transition-state theory with Eckart tunneling on ωB97M-V//ωB97X-D3(BJ) run on gas-phase reaction WO2Cl2 + HN(CH3)2 → WO2(N(CH3)2)Cl + HCl (remark: this method missed its lab check on rates) finished: log10 of the reaction probability per collision (100 °C, high-pressure limit) = -10.8, log10 of the reaction probability per collision (200 °C, high-pressure limit) = -9.7, log10 of the reaction probability per collision (300 °C, high-pressure limit) = -8.9, log10 of the reaction probability per collision (400 °C, high-pressure limit) = -8.3
transition-state theory with Eckart tunneling on ωB97M-V//ωB97X-D3(BJ) run on gas-phase reaction HfCp2Cl2 + Si(NH2)4 → Hf(NH2)CpCl2 + Si(NH2)3(cyclo[CHCHCHCHCH]), second reactant: a molecular model of an amino group; surface modeled: silicon nitride (remark: not checked against measurements; another of the model's groups binds in the highest saddle, which may lie too low) finished: log10 of the reaction probability per collision (100 °C, high-pressure limit) = -23.4, log10 of the reaction probability per collision (200 °C, high-pressure limit) = -20.1, log10 of the reaction probability per collision (300 °C, high-pressure limit) = -17.9, log10 of the reaction probability per collision (400 °C, high-pressure limit) = -16.4
transition-state theory with Eckart tunneling on ωB97M-V//ωB97X-D3(BJ) run on the gas-phase oxygen transfer Rh(EtCp) + N2O → RhO(EtCp) + N2 (remark: this method missed its lab check on rates; needs a change of spin, so may be far slower; overstated, as the saddle lies below the reactants; a far lower saddle may exist) finished: log10 of the reaction probability per collision (100 °C, triplet path, high-pressure limit) = -0.1, log10 of the reaction probability per collision (200 °C, triplet path, high-pressure limit) = -0.6, log10 of the reaction probability per collision (300 °C, triplet path, high-pressure limit) = -1.2, log10 of the reaction probability per collision (400 °C, triplet path, high-pressure limit) = -1.7
transition-state theory with Eckart tunneling on ωB97M-V//ωB97X-D3(BJ) run on homogeneous gas-phase silylation step MoO2Br2 + Si2Cl6 → MoO2(SiCl3)Br + SiBrCl3 (remark: not checked against measurements) finished: log10 of the reaction probability per collision (100 °C, high-pressure limit) = -39.1, log10 of the reaction probability per collision (200 °C, high-pressure limit) = -32.2, log10 of the reaction probability per collision (300 °C, high-pressure limit) = -27.7, log10 of the reaction probability per collision (400 °C, high-pressure limit) = -24.5
transition-state theory with Eckart tunneling on ωB97M-V//ωB97X-D3(BJ) run on Sn(CH3)4 + HBr → Sn(CH3)3Br + CH4 (gas-phase protonolysis) (remark: this method missed its lab check on rates) finished: log10 of the reaction probability per collision (100 °C, high-pressure limit) = -14.2, log10 of the reaction probability per collision (200 °C, high-pressure limit) = -11.9, log10 of the reaction probability per collision (300 °C, high-pressure limit) = -10.5, log10 of the reaction probability per collision (400 °C, high-pressure limit) = -9.4
transition-state theory with Eckart tunneling on ωB97M-V//ωB97X-D3(BJ) run on gas-phase silylation Cu(dmap)2 + SiH2Cl2 → Cu(SiHCl2)(dmap) + Hdmap, Hdmap: 1-dimethylamino-2-propanol, dmap: 1-dimethylamino-2-propoxide (remark: not checked against measurements) finished: log10 of the reaction probability per collision (100 °C, high-pressure limit) = -13.4, log10 of the reaction probability per collision (200 °C, high-pressure limit) = -12.0, log10 of the reaction probability per collision (300 °C, high-pressure limit) = -11.1, log10 of the reaction probability per collision (400 °C, high-pressure limit) = -10.4
transition-state theory with Eckart tunneling on ωB97M-V//ωB97X-D3(BJ) run on the gas-phase ligand exchange Cu(P(CH3)3)(acac) + BH3 → CuH(P(CH3)3) + BH2OC(CH3)(CHC(CH3)(O)), acac: acetylacetonate (remark: not checked against measurements) finished: log10 of the reaction probability per collision (100 °C, high-pressure limit) = -6.7, log10 of the reaction probability per collision (200 °C, high-pressure limit) = -6.4, log10 of the reaction probability per collision (300 °C, high-pressure limit) = -6.1, log10 of the reaction probability per collision (400 °C, high-pressure limit) = -5.9
transition-state theory with Eckart tunneling on ωB97M-V//ωB97X-D3(BJ) run on IrClF5 + HCl → IrCl2F4 + HF (gas-phase protonolysis) (remark: this method missed its lab check on rates; one step's saddle wasn't found in DFT; strong spin-orbit coupling is left out) finished: log10 of the reaction probability per collision (100 °C, high-pressure limit) = -10.2, log10 of the reaction probability per collision (200 °C, high-pressure limit) = -8.6, log10 of the reaction probability per collision (300 °C, high-pressure limit) = -7.6, log10 of the reaction probability per collision (400 °C, high-pressure limit) = -6.9
transition-state theory with Eckart tunneling on ωB97M-V//ωB97X-D3(BJ) run on BClI2 + HI → BI3 + HCl (gas-phase protonolysis) (remark: this method missed its lab check on rates) finished: log10 of the reaction probability per collision (100 °C, high-pressure limit) = -18.8, log10 of the reaction probability per collision (200 °C, high-pressure limit) = -15.7, log10 of the reaction probability per collision (300 °C, high-pressure limit) = -13.7, log10 of the reaction probability per collision (400 °C, high-pressure limit) = -12.2
transition-state theory with Eckart tunneling on ωB97M-V//ωB97X-D3(BJ) run on the gas-phase ligand exchange InH2(CH3) + SiH4 → InH3 + SiH3CH3 (remark: not checked against measurements) finished: log10 of the reaction probability per collision (100 °C, high-pressure limit) = -22.4, log10 of the reaction probability per collision (200 °C, high-pressure limit) = -18.5, log10 of the reaction probability per collision (300 °C, high-pressure limit) = -16.0, log10 of the reaction probability per collision (400 °C, high-pressure limit) = -14.2
transition-state theory with Eckart tunneling on ωB97M-V//ωB97X-D3(BJ) run on abstraction reaction Ta(CH3O)5 + F → Ta(CH3O)4(HCHO) + HF in the gas phase (remark: not checked against measurements; in ωB97M-V at 300 °C it's limited by collisions, so only an upper bound; overstated, as the saddle lies below the reactants) finished: log10 of the reaction probability per collision (100 °C, high-pressure limit) = 0.0, log10 of the reaction probability per collision (200 °C, high-pressure limit) = 0.0, log10 of the reaction probability per collision (300 °C, high-pressure limit) = 0.0, log10 of the reaction probability per collision (400 °C, high-pressure limit) = 0.0
transition-state theory with Eckart tunneling on ωB97M-V//ωB97X-D3(BJ) run on the gas-phase protolysis InH2(CH3) + H2 → InH3 + CH4 (remark: this method missed its lab check on rates) finished: log10 of the reaction probability per collision (100 °C, high-pressure limit) = -23.1, log10 of the reaction probability per collision (200 °C, high-pressure limit) = -19.2, log10 of the reaction probability per collision (300 °C, high-pressure limit) = -16.6, log10 of the reaction probability per collision (400 °C, high-pressure limit) = -14.7